DFT results

Compound	Case	Functional	Remark	Result
reconstructed OH-terminated amorphous SiO2 surface with 0.7 HF/nm² added	recoil ejection of Si(OH)2 from the surface, 16.64 eV kick of the Si(OH)2 group as a whole away from the surface along its normal, attached through 2 Si-O bonds, Si 2.52 Å below the topmost atom, 1.45 nm² cell at 0 K, one trajectory, fragment = kicked atoms with any co-departing ligands, minus dropped ones	r2SCAN molecular dynamics	a learned potential made the glass	sphere-integrated spin magnetization of the escaping fragment at 7.54 fs 0.00 μB; sphere-integrated spin magnetization of the escaping fragment at 15.09 fs 0.00 μB; sphere-integrated spin magnetization of the escaping fragment at 24.29 fs 0.00 μB; sphere-integrated spin magnetization of the escaping fragment at 36.28 fs 0.00 μB; sphere-integrated spin magnetization of the escaping fragment at 48.28 fs 0.00 μB; sphere-integrated spin magnetization of the escaping fragment at 63.28 fs 0.00 μB
clean (010) face of orthorhombic NiSi (Pnma, shortest axis b)	C atom (bonded to 3 H and N; one of 6 alike) of intact adsorbed ZrCp(NMe2)3, adsorption density 0.44 nm⁻²	r2SCAN ΔSCF on r2SCAN+rVV10 geometries	its lab check passed, but had no case like this; the thin slab distorts; the surface is metastable, as it has a lower form; partly dissociated, with a bond stretched by over 18%; a charge-transfer final state, so the main line may lie higher	C 1s BE (vs. EF, one-point calibration to experiment) 286.09 eV
layered hexagonal (held flat) GaN with Zn on 8.33% of the cation sites and Hf on 8.33% of the cation sites	clamped to the wurtzite phase's (0001) plane at +2% biaxial strain, one quasi-random Ga40Zn4Hf4N48 cell	HSE06 on r2SCAN+rVV10 geometries	this method missed its lab check	calculated band-gap energy (counting any defect levels) 2.60 eV
the reaction SiCl3* → SiCl2* + Cl* on Si/Ti-terminated Ti5Si3(0001)	-	optB88-vdW//rev-vdW-DF2	not checked against measurements; the program warned about an electronic state	reaction energy with each species adsorbed separately -1.48 eV
aqueous [Ti(C3H2O4)2(OH)2]²⁻	octahedral, singlet, ligand bound by 4 carboxyl O; ligand, in any protonation state: malonate	ωB97M-V/SMD//B3LYP-D4 with no outer waters	-	net atomic charge of titanium from intrinsic atomic orbitals 1.46 e; mean intrinsic atomic orbital charge per malonate ligand -1.36 e; average OH ligand charge (IAO) -0.37 e; most positive IAO partial charge among the hydrogen atoms 0.407 e
amorphous GaZnO_x (Ga/Zn = 5/1)	Zn atom (bonded to 4 O; to 5 O without the defect; 2.23 Å from the defect) at an O vacancy holding one H (charge -1; as H on metal; the missing O was bonded to 2 Ga and 2 Zn; nearest metals Zn at 1.6 Å, Ga at 1.8 Å, Ga at 2.1 Å, Zn at 2.2 Å and Ga at 3.2 Å)	HSE06 on r2SCAN geometries	such values missed their lab check; a learned potential made the glass; metals trap two of the electrons	⁶⁷Zn quadrupolar coupling constant C_Q -20.9 MHz
Zn3 on S-deficient monolayer MoS2 (freestanding, one S vacancy per 16 top S sites)	most stable cluster geometry obtained, surface reaction not included	rev-vdW-DF2	the same calculation in r2SCAN+rVV10 missed its lab check; each separated part has a vacancy of its own	island binding energy per atom with respect to well-separated adatoms (> 0 if bound) 0.10 eV; dissociation energy for loss of one atom as an isolated adatom 0.03 eV
non-polar orthorhombic (Pbcn) Hf0.5Zr0.5O2 with Ba on 6.25% of the cation sites and Ta on 12.5% of the cation sites	stress-free, one quasi-random Hf13Zr13Ta4Ba2O64 cell	r2SCAN+rVV10	not checked against measurements	calculated band-gap energy (counting any defect levels) 4.16 eV
aqueous cleavage of the Si-Si bond of SiF-Si at a corner of a ten-atom cage cut from silicon and capped with H, as on a (111) face (a cluster model of silicon) by HF with H3O⁺	microsolvated by 3 additional H2O, c(preassociated etchant) = 1 mol/L, competing associative path, not the lowest path found	ωB97M-V/C-PCM//B3LYP-D4	this method missed its lab check; rough, as a constrained structure stands in for a saddle	free energy of activation ΔG_act (25 °C, max. rise from reactants or any prior minimum) 151.2 kJ/mol
Si₂=Se• centre in place of the Si₂=N• dangling bond near the interface of Si3N4 on the polar faces of Al0.25Ga0.75N	3.3 Å into a-Si3N4 from interface 1, where Si3N4 meets the metal-polar (0001) face of Al0.25Ga0.75N	r2SCAN meta-GGA	one site in one model; one charge is only metastable; the glass itself may hold the carrier; includes a wider rearrangement of the stack; the same calculation in HSE06 missed its lab check	0/-1 trap level above the Al0.25Ga0.75N valence band edge 3.23 eV; 0/-2 trap level above the Al0.25Ga0.75N valence band edge 3.20 eV; -1/-2 trap level above the Al0.25Ga0.75N valence band edge 3.18 eV
IrF5 on the (100) surface of iridium	-	detailed balance with unit sticking on optB88-vdW//rev-vdW-DF2	the same calculation in rev-vdW-DF2 missed its lab check on binding energies	log10 of the rate constant for desorption in s⁻¹ at 200 °C -25.4; log10 of the rate constant for desorption in s⁻¹ at 300 °C -17.8; log10 of the rate constant for desorption in s⁻¹ at 400 °C -12.4
amorphous GaZnO_x (Ga/Zn = 1/1)	Zn atom (bonded to 4 O; 3.24 Å from the defect) at an O vacancy holding one H (charge -1; as H on metal; the missing O was bonded to 1 Ga and 3 Zn; nearest metals Ga at 1.8 Å, Zn at 2.6 Å, Zn at 2.6 Å, Zn at 2.7 Å and Ga at 2.8 Å)	r2SCAN meta-GGA	not checked against measurements; a learned potential made the glass; metals trap two of the electrons; includes a lasting rearrangement of the glass; without the cell's charged background, about 0.2 eV higher per unit of positive charge; with the core hole its sign may differ	initial-state Zn 1s core-level binding energy shift relative to the Zn average in the defect-free film -0.19 eV; Zn 1s BE shift (initial state only, same atom, defective minus pristine) 0.15 eV
decomposition of adsorbed AlI to Al and I adatoms over aluminum-terminated NiAl(100)	-	harmonic transition-state theory on r2SCAN+rVV10//rev-vdW-DF2	the same calculation in rev-vdW-DF2 missed its lab check on barriers	log10 k_fwd (s⁻¹) at 200 °C 9.4; log10 k_fwd (s⁻¹) at 300 °C 9.9; log10 k_fwd (s⁻¹) at 400 °C 10.3; log10 of the site-normalized backward rate constant in s⁻¹ at unit coverages, 300 °C 5.0; log10 of the reactive sticking coefficient at 300 °C 0.0
amorphous InGaZnO_x (In/Ga/Zn molar ratio 1/1/4)	O atom (bonded to 1 In, 1 Ga and 1 Zn; to 1 In, 1 Ga and 2 Zn without the defect; 3.85 Å from the defect) at interstitial H (charge +1; as a hydroxyl; nearest metals Zn at 2.4 Å, Ga at 2.4 Å, Zn at 2.6 Å, In at 2.7 Å and Ga at 2.8 Å)	HSE06 on r2SCAN geometries	such values missed their lab check; a learned potential made the glass; includes a lasting rearrangement of the glass	¹⁷O quadrupolar coupling constant C_Q 5.39 MHz
substitutional Sb on the Si site at the Si-terminated NiSi2(111)/Ta-terminated WC-type TaN(0001) coincidence interface	1 solute per 0.88 nm², 7:12 surface unit cell match, twist angle 10.9°, TaN strain -1% and -1%	RPBE	the same calculation in r2SCAN missed its lab check; an idealized interface, with no sites tried inside the TaN; the conductor would break within itself first	Rice-Wang strengthening energy per solute atom (positive = strengthening, negative = embrittling), solute remaining on the NiSi2 surface -1.24 eV
Ga-doped Ru(10-11) (one substitutional dopant, site 4.4 Å below the surface)	-	rev-vdW-DF2	this method missed its lab check on pure metals	substitution energy of Ga for Ru (Ga referenced to gas-phase GaH3 minus 3/2 H2, Ru to solid Ru) -1.50 eV